Computed values

r2SCAN predicts that N on O's site with added H near the interface of amorphous HfO2 on amorphous In3GaZn2O8 (6.4 Å into the amorphous In3GaZn2O8 from interface 1) (remark: one site in one model; includes a wider rearrangement of the stack; its depth differs with its charge; the passivant doesn't stay bonded at the defect; not checked against measurements) has a binding energy of H relative to interstitial H at 6.3 Å into the amorphous In3GaZn2O8, positive for bound, EF at the a-In3GaZn2O8 VBM of -0.31 eV.